DFT results

| crystal | space group | functional | transverse speed of sound in a polycrystal [km/s] | elastic Debye temperature [K] |
|---|---|---|---|---|
| NaLiCoAlO4 | Cm | PET-OMat-S+D3(BJ) (machine-learned potential) | 4.767 | 762.8 |
| HgZn5Te6 | Cm | DFT (PBEsol) | 1.892 | 205.5 |